First-principles data

amorphous SiO2 with 4.1 OH/nm², ethanethiol adsorbed, 1.45 nm² supercell, gas pressure 10 Pa by transition-state theory on ωB97M-V//r2SCAN+rVV10 (remark: not checked against measurements; one patch of a glass that a learned potential made; the slab has a lower form) => log10 of the equilibrium fractional coverage by the intact molecule at 250 °C, ignoring reactions -5.1